Simulation summary

Task: estimate the PBEsol on HSE06 geometries result for Mn on Ga's site next to a vacancy of N in wurtzite GaN in P63mc (charge +3, spin 2, about Cs symmetry, nucleus: Ga with 4 N at 1.93 to 1.99 Å, 3.12 Å from the atom with the most spin, mean of 2 alike) (remark: the isotropic part lacks core polarization).
Answer: gallium-69 contact hyperfine constant 17.9 MHz and b(⁶⁹Ga) (axial hf term, A∥ = a + 2b) 1.46 MHz